DFT results

At the r²SCAN level, La3Rh4Ga2Si2 (space group Immm, orthorhombic) shows a states at the Fermi level of 0.59 per eV per atom.
According to r²SCAN, Ni2Pt3Zn4 (space group C2/m, monoclinic) has a mean Bader basin volume (Ni) of 11.4 Å³, a mean Bader basin volume (Pt) of 18.2 Å³ and a mean Bader basin volume (Zn) of 10.6 Å³.